DFT results

Compound, Space group, Theory, Result
In₂Ag₂Te₃S, C2, r²SCAN+rVV10 and r²SCAN, C11 64.2 GPa; C12 40.7 GPa; C13 32.2 GPa; C22 59.1 GPa; C23 41.3 GPa; C33 59.5 GPa
MoV₂TaO₆, R3, r²SCAN+U and HSE06, C11 261 GPa; C12 118 GPa; C13 158 GPa; C33 282 GPa; C44 118 GPa; C14 -21.3 GPa
HfNbP₃O₁₂, R3c, r²SCAN, C11 218 GPa; C12 110 GPa; C13 90.5 GPa; C33 79.7 GPa; C44 55.2 GPa; C14 -13.9 GPa
In₂Ag₂TeS₃, C2, r²SCAN+rVV10 and r²SCAN, C46 -1.1 GPa
Sr3HfV2O9, C2, r²SCAN+U and HSE06, C11 303 GPa; C12 95.5 GPa; C13 100 GPa; C22 307 GPa; C23 104 GPa; C33 300 GPa
SnCd₂SiAs₄, I4̄, r²SCAN+rVV10 and r²SCAN, C11 91.9 GPa; C12 49.4 GPa; C13 52.3 GPa; C33 83.3 GPa; C44 40.0 GPa; C66 37.6 GPa
AlInSeS₂, Cmc2₁, r²SCAN+rVV10 and r²SCAN, C44 10.8 GPa; C55 28.1 GPa; C66 12.7 GPa
TiHfBa₂N₄, P4mm, r²SCAN, C11 180 GPa; C12 128 GPa; C13 72.6 GPa; C33 132 GPa; C44 36.6 GPa; C66 118 GPa
ZrY₂CaO₆, R3, r²SCAN, C11 263 GPa; C12 130 GPa; C13 85.6 GPa; C33 179 GPa; C44 64.7 GPa; C14 8.6 GPa
beryllium ammonium phosphate, Pna2₁, r²SCAN, C11 93.8 GPa; C12 53.1 GPa; C13 55.1 GPa; C22 119 GPa; C23 27.6 GPa; C33 133 GPa
SnAlInF₆, Cm, r²SCAN+rVV10 and r²SCAN, C11 72.7 GPa; C12 47.1 GPa; C13 10.8 GPa; C22 41.0 GPa; C23 17.1 GPa; C33 24.4 GPa
CrCsP₂S₇, C2, r²SCAN and HSE06, C46 -0.4 GPa